Simulation summary

Q: What does r2SCAN give for a neutral nitrogen monovacancy in NSi₃V₅ (P6₃/mcm) (nitrogen chemical potential at its upper limit)?
A: The E_form is 1.37 eV.

Q: What does HSE06+D3 give for AsBaCdH (P4/nmm)?
A: The calculated band gap E_g is 1.31 eV.

Task: estimate the r2SCAN+U result for Al₁₅Cu₈O₃₂V (C2/m).
Answer: formation energy from the elements -2.58 eV atom⁻¹

Q: What does r2SCAN+rVV10 give for BaEr₈Eu₇Te₁₆ (R-3m)?
A: The formation energy from the elements is -1.73 eV atom⁻¹.